At the r2SCAN level, a H interstitial defect (H$_\text{i}$) in orthorhombic CoLa$_2$Sn$_4$ (space group Amm2) shows an E$_b$ of one added H atom of 0.03 eV, an excess volume of the cell with one added H atom over the pristine cell of -0.7 Å3 and a total magnetic moment of the cell with one extra H atom relative to the pristine cell of 0.58 μ_B. At the r2SCAN level, a H interstitial defect (H$_\text{i}$) in rhombohedral Fe$_3$Ga$_2$ (space group R$\bar{3}$m) shows an E$_b$ of one added H atom of 0.14 eV, an excess volume of the cell with one added H atom over the pristine cell of 2.3 Å3, a total magnetic moment of the cell with one extra H atom relative to the pristine cell of -0.23 μ_B and a drop in the cell's total magnetization with one H atom added of 0.23 μ_B. At the r²SCAN+rVV10 level, a H interstitial defect (H$_\text{i}$) in orthorhombic Cd$_2$SeTe$_2$Zn (space group Cmc2$_1$) (remark: may include the filling of a band) shows an E$_b$ of one added H atom of -2.27 eV. At the r2SCAN level, a H interstitial defect (H$_\text{i}$) in cubic DyMg$_3$ (space group Fm$\bar{3}$m) (remark: 4f moments left out) shows an E$_b$ of one added H atom of 0.21 eV, an excess volume of the cell with one added H atom over the pristine cell of 0.5 Å3 and a total magnetic moment of the cell with one extra H atom relative to the pristine cell of 0.00 μ_B. At the r2SCAN level, a H interstitial defect (H$_\text{i}$) in tetragonal C$_4$Sc$_3$ (space group P4/mnc) shows an E$_b$ of one added H atom of 0.12 eV, an excess volume of the cell with one added H atom over the pristine cell of 1.5 Å3 and a total magnetic moment of the cell with one extra H atom relative to the pristine cell of 0.00 μ_B.